## Ca3Mg3In2Ga, slab model of the (10-10) surface, approximately 14 Å thick, indexed in the ordered unit cell, with Ba on the outermost Ca sites
r2SCAN results
WF: 2.53 eV

## Hf5MnRh4(110) slab (P4/mmm), d_slab = 4.5 Å
HSE06 results
WF: 3.89 eV

## SrRhSn(100) slab (P4/nmm), d_slab = 6.7 Å
HSEsol results
WF: 2.93 eV

## γ-MnO2(001) slab (C2/m), d_slab = 6.0 Å
PBEsol results
remark: not the ground state; doubtful
WF: 6.64 eV
measured: MnO2 (β, P42/mnm): work function = 5.38 eV (pyrolytic, n-type, high vacuum after heat treatment)

## AgGa2AsSe2(100) slab (I-4m2), d_slab = 8.0 Å
vdW-DF3-opt2 results
WF: 4.78 eV

## CaRhSb2(100) slab (P4/nmm), d_slab = 8.6 Å
r2SCAN+rVV10 results
WF: 4.00 eV

## Fe2PtAu(110) slab (P4/mmm), d_slab = 3.8 Å
PBEsol results
WF: 4.92 eV

## TaNb10(110) slab (C2/m), d_slab = 9.6 Å
r2SCAN+SOC results
WF: 3.50 eV

## SrPtCuAl5(010) slab (Imm2), d_slab = 18.2 Å
PBEsol results
WF: 3.92 eV

## CaY8(110) slab (I4/mmm), d_slab = 7.5 Å
HSE06 results
WF: 2.75 eV

## Sc4RhInGa2(11-20) slab (R-3m), d_slab = 7.1 Å
optPBE-vdW results
WF: 4.09 eV

## XA-type Fe2CoSi(110) slab, d_slab = 7.8 Å
r2SCAN+rVV10 results
WF: 4.87 eV

## MgRh3In2(10-10) slab (P-3m1), d_slab = 7.7 Å
r2SCAN+D3(BJ)-ATM results
remark: doubtful: the k-mesh, or the interpolation on it, may be too coarse
WF: 4.36 eV

## TaW6, slab model of the (10-10) surface, approx. thickness: 10 Å, orientation: {541} (parent cubic basis), substitution: Mo for outermost W
HSE06 results
WF: 4.49 eV

## Ru4FeIr4 (I4/mmm), (100) surface, 8.0 Å film
HSE06 results
remark: doubtful
WF: 4.36 eV

## MgScGa (Pnma), (001) surface, 12.4 Å film
PBEsol results
WF: 3.93 eV